First-principles data

At the LAK level, Se [Pbam] (under 1 GPa pressure) (remark: doubtful: it includes the strain energy of another functional's geometry) shows an enthalpy difference with respect to the C2/m structure of -121.1 meV per atom.
At the LDA level, InS [P-6m2] (under 1.5 GPa pressure) shows an enthalpy difference with respect to the C2/m structure of 35.06 meV per atom.